DFT results

When diamond(111), with one H on each top C atom, after adsorbing 4.6 H per nm² (0.88 nm² cell) is calculated with r²SCAN+rVV10 (remark: a rebuilt layer, which a real surface needn't reach; this method missed its lab check on level shifts), the ΔE_vac vs. the unmodified surface (referenced to the potential deep in the slab) is 0.02 eV.
When the etch step (*O)3Si(CH3) + Cl(g) → (*O)3Si(CH2•) + HCl(g) (Cl• taking H) on (101) surface of α-cristobalite SiO2 with a single-silanol density of 4.9 nm⁻² (1.63 nm² cell) is calculated with r²SCAN+rVV10, the E_HOMO − E_vac of the slab before reaction is -7.98 eV, the lowest unoccupied level of the slab relative to the vacuum level before reaction is -1.35 eV and the difference in outward supercell dipole between the transition state and the starting surface (TS minus surface) is -0.18 e Å.
When interstitial Br diffusion in orthorhombic iridium monosilicide (Pnma, orthorhombic) (at rest Br takes a site of Si and pushes that atom out, in the fastest direction, along [010], under 1 bar each of HBr and H2, as if the solution stayed dilute and no compound formed) is calculated with PBEsol + harmonic transition-state theory on rescaled r²SCAN geometries and vibrations (remark: not checked against measurements; the lowest interstitial has a host atom off its site, which may take a high barrier to reach; the small cell strains the interstitial, raising its energy; the small cell strains the saddle, raising its energy), the base-10 logarithm of the permeability in atoms per meter per second at 100 °C is -83.8, the base-10 logarithm of the permeability in atoms per meter per second at 400 °C is -38.9 and the base-10 logarithm of the permeability in atoms per meter per second at 800 °C is -18.0.
When an H atom (of a hydroxyl; nearest O at 0.973 and 2.10 Å; its O has Ga at 1.90 Å (which has 4 O), Ga at 1.91 Å (4 O)) at an O vacancy holding two H (charge +2; as one H on metal and a hydroxyl; the missing O was bonded to 2 Ga and 1 Zn; nearest metals Ga at 1.8 Å, Ga at 2.1 Å, Zn at 2.5 Å, Ga at 2.9 Å and Ga at 3.1 Å) in amorphous oxide of Ga and Zn in the atomic ratio 5:1 is calculated with LAK on r²SCAN geometries (remark: such values missed their lab check, which had only other elements; a learned potential made the glass), the nuclear quadrupole coupling constant C_Q of ²H is 0.273 MHz and the asymmetry parameter of the nuclear quadrupole interaction is 0.09.
When the recoil ejection of MoCl from the surface of monolayer of MoS2, then modified (S replaced by Cl: 2.9 per nm²) (kick along the outward normal to the group MoCl as a whole with ligands that it shared with its neighbours, which has 4 Mo-S, 1 Mo-Cl and 2 Cl-Mo bonds to the surface and whose Mo lies 1.90 Å below the highest atom, 1.40 nm² cell at 0 K) is calculated with r²SCAN+rVV10 on r²SCAN geometries (remark: not checked against measurements), the unrelaxed binding energy of MoCl (cost of removal as a neutral unit, all atoms fixed) is 9.47 eV.
We ran PBE0-D3(BJ) on r²SCAN+rVV10 geometries on the reaction Si-O + NH3 → Si-NH2 + H-O of one molecule with one Si-O bond in amorphous TiSi2O6 (at one 1.66 Å bond picked for a low transition state, with the attacked Si bonded to 4 O, and the leaving O to 1 Si and 1 Ti at an angle of 142° to the bond) (remark: a learned potential made the glass; the highest of 2 saddles) and found that its theoretical E_g (Γ point, TS) is 5.82 eV.
When the Mg_Al-Mg_Al complex in wurtzite aluminum nitride (charge 0, spin 1, about Cs symmetry, nucleus: Mg with 4 N at 1.97 to 2.29 Å, part of the defect, 2.02 Å from the atom with the most spin) is calculated with HSE (remark: the isotropic part lacks core polarization), the isotropic part of the ²⁵Mg hyperfine tensor is 6.62 MHz and the anisotropic ²⁵Mg hyperfine coupling constant b (A∥ = a + 2b) is -0.85 MHz.
We ran PBEsol ΔSCF on r²SCAN+rVV10 geometries on a Cl atom (bonded to 3 Ir of the surface) of reacted SOCl2 (split into ClOS (on Ir and O) and Cl (on Ir)) on 0.25 ML O(fcc)/Ir(111)-(2×2) (coverage 0.98 per nm²) (remark: not checked against measurements; other products may be lower) and found that its Cl 2p3/2 BE shift (after adding the work function of the surface without adsorbates, reference: Cl attached to S in SOCl2 vapor) is -2.13 eV.
When P42/nmc tetragonal Hf0.5Zr0.5O2 containing 9.38% lanthanum and 9.38% phosphorus on the metal sites (stress-free, one quasi-random Hf13Zr13La3P3O64 cell) is calculated with r²SCAN+rVV10 (remark: the tetragonal cell is distorted, and is tetragonal only on average), the volume/cation is 34.45 Å^3.
When polar orthorhombic (Pca21) HfO2 with Y on 3.12% of the cation sites and V on 3.12% of the cation sites (stress-free, one quasi-random Hf30YVO64 cell, uniform polarization reversal with the polar and spacer layers swapping roles) is calculated with r²SCAN+rVV10 (remark: another path to the same state is lower), the saddle-point volume per cation site is 35.21 Å^3 and the theoretical bandgap (at the transition state) is 2.40 eV.
We ran PBEsol on rescaled r²SCAN geometries on an isolated 1.13 nm thick (112) slab of tetragonal niobium arsenide (I4_1md, tetragonal) (10 atomic layers, unlike faces with the top one Nb-terminated, with 3.2 Cl atoms/nm² adsorbed in an ordered layer on the top face) (remark: not checked against measurements) and found that its adsorption energy per Cl atom relative to ½ Cl2 (negative = bound, no ZPE) is -3.25 eV.
We ran HSE on Ta_i in cubic boron nitride (F-43m, cubic) (with the pure elements as reservoirs) (remark: a lower state may be missing; not converged with the cell's size; the guest may have taken a host atom's site; a hybrid suits this metal reservoir poorly; not checked against measurements) and found that its charge-state 0 formation energy (E_F at the VB maximum) is 19.21 eV.
When N2H4* → NH2NH* + H* on acac-precovered Rh(211) (1.7 acac/nm²) (1.78 nm² cell, acac: acetylacetonate) is calculated with RPBE//rev-vdW-DF2, the transition-state energy relative to the adsorbed reactant is 0.92 eV and the reverse E_a relative to isolated adsorbed products is 1.01 eV.
We ran ωB97M-V/SMD//B3LYP-D4 on the second transition state in the aqueous cleavage of the Si-N bond of SiF3-NHSiH3 (a cluster model of silicon nitride) by acid hydrolysis with H3O⁺ (no further explicit waters, etchant at 1 mol/L, associative path; at this point: Si-N breaks and H transfer) and found that its Wiberg bond order between the central Si and the leaving N is 0.09, its IAO partial charge of the central Si is 2.18 e and its IAO charge on the leaving N is -1.02 e.
When the band of the antisymmetric C-H stretch of CH3 bonded to Si (4 modes per cell) at the reacting site after the step SiMe3(NMe2) → SiMe3* + NMe2* on clean β-Ga2O3(010) surface (1.4 nm² cell) is calculated with GGA-PBEsol (remark: the product may have lower forms), the mean internuclear distance r of the bonds taking part in the stretch is 1.104 Å.
We ran rev-vdW-DF2 on an ordered monolayer of the amine C18H39N (R-NH2 → RNH2*, R = octadecyl) on bare WC(0001), ending in W (3.9 molecules per nm², 2 per cell) (remark: this kind of calculation missed its lab check; such tilts were far too large) and found that its mean tilt angle θ of the tails relative to the surface normal is 48 degrees.
When the O_i-W_Hf complex in HZO (Pc, monoclinic) (polar orthorhombic phase, Hf and Zr in alternate (001) planes, charge +1, spin 1/2, about C1 symmetry, nucleus: O with 2 Zr at 2.02 to 2.16 Å and 1 Hf at 2.09 Å, 2.48 Å from the atom with the most spin) is calculated with HSE (remark: this charge is never the stable one), the ¹⁷O HFC principal value A_ii (lowest in magnitude) is -0.53 MHz, the intermediate-magnitude principal value of the ¹⁷O hyperfine tensor is -0.63 MHz, the ¹⁷O A-tensor eigenvalue of largest magnitude is -13.4 MHz and the core correction A_1c to the ¹⁷O Fermi-contact hyperfine coupling is 3.34 MHz.
We ran harmonic transition-state theory on r²SCAN+rVV10//rev-vdW-DF2 on the reaction of adsorbed MoO2Br2 with adsorbed B to give adsorbed MoO2Br and adsorbed BBr on Mo(110) pre-covered with 23.2 B atoms per nm² (1.12 nm² cell) (remark: the same calculation in rev-vdW-DF2 missed its lab check on clean surfaces' barriers; a ligand has nearly left the adsorbed molecule; may be too fast, as any rise to the separated fragments isn't counted) and found that its log10 of the forward rate constant in s⁻¹ at 200 °C, per site at unit coverages is 2.8, its log10 of the forward rate constant in s⁻¹ at 300 °C, per site at unit coverages is 4.5 and its log10 of the forward rate constant in s⁻¹ at 400 °C, per site at unit coverages is 5.7.
We ran HSE06 ΔSCF on r²SCAN+rVV10 geometries on a C atom (in a molecule with no bond to the surface; bonded to 3 H and C; one of 3 alike) of intact adsorbed (2,4-dimethylpentadienyl)(ethylcyclopentadienyl)ruthenium on amorphous Al2O3 bearing 7.2 OH groups per square nanometer (coverage 0.90 per nm²) (remark: not checked against measurements; one small patch, and a learned potential made the glass; the surface is metastable, as it has a lower form) and found that its core-level C 1s binding-energy shift (relative to C bonded to 3 H and C in gaseous Ru(EtCp)(dmpd), C-C 1.50 Å) is -0.48 eV.
When the Bi_Si-Au_Si complex in diamond cubic silicon (Fd-3m, cubic) (in its lowest form at each charge) is calculated with DD-r²SCAN (remark: the spin is unsure), the lowest eigenvalue of the elastic dipole tensor in charge state 0 (positive for lattice expansion) is 1.5 eV, the intermediate eigenvalue of the elastic dipole tensor in charge state 0 (positive for lattice expansion) is 15.1 eV and the P_1 in the 0 charge state (elastic dipole principal values ordered P_1 ≥ P_2 ≥ P_3, positive for dilatation of the crystal) is 17.1 eV.
We ran r²SCAN+rVV10 on cleavage on the (0001) plane of Bi2Te3 (R-3m) (tetradymite structure, cut between atomic planes 2.97 Å apart, with Te outermost on both sides) and found that its elastic stiffness C′_33 (x′_3 along the plane normal) is 32 GPa.
We ran optB88-vdW//rev-vdW-DF2 on the reaction Al(CH3CH(CH2)CH3)3Cl* + Ni(tmeda)Cl* → Ni(CH3CH(CH2)CH3)(tmeda)Cl* + Al(CH3CH(CH2)CH3)2Cl* on Al-terminated Ni2Al3(10-11) (tmeda: tetramethylethylenediamine) (remark: this method puts whole depositions too far uphill) and found that its ΔE_rxn (species adsorbed separately) is 2.72 eV.
When w-ZnO:Be with Be at 8.33% of cation sites ((0001) film at +1% biaxial strain, one quasi-random Zn44Be4O48 cell, uniform polarization reversal through the layered hexagonal structure) is calculated with r²SCAN+rVV10 (remark: this method missed its lab check; real films switch at far lower fields), the intrinsic coercive field from max. dE/dP along the path, forward switching is 26.0 MV/cm and the intrinsic coercive field for backward switching, from the steepest slope of the energy path is 25.9 MV/cm.
We ran r²SCAN-D4//ωB97X-D3(BJ) on the gas-phase dissociative electron attachment e⁻ + YCl2(OtBu) → YCl2 + OtBu⁻ (remark: not checked against measurements) and found that its thermodynamic threshold energy at 0 K is 3.28 eV.